Simulation summary

wurtzite gallium nitride, substitutional Mo impurity at the Ga site (Mo_{Ga}), charge +2, spin 1/2, about Cs symmetry, nucleus: N with 1 Mo at 1.91 Å and 3 Ga at 2.01 to 2.05 Å, 1.91 Å from the atom with the most spin, mean of 2 alike | DD-PBE0 on HSE06 geometries | ¹⁴N isotropic hyperfine coupling constant -2.48 MHz | nitrogen-14 anisotropic hyperfine parameter (A∥ − a)/2 2.11 MHz | ¹⁴N quadrupole coupling constant e²qQ/h 0.69 MHz | Voronoi spin population of the atom 0.033 electrons
missing Si atom near the SiO2/4H-SiC(1-100) interface, 1.9 Å into the 4H-SiC from interface 1, at a site bonded to 4 C, Fermi level at the VBM of 4H-SiC, against Si | HISS (remark: one site in one model; the defect moves or rebonds away from this site; its rebonding leaves an atom further out short of a bond; not checked against measurements) | ΔE_f, charge state +2 3.82 eV | ΔE_f, charge state +1 5.11 eV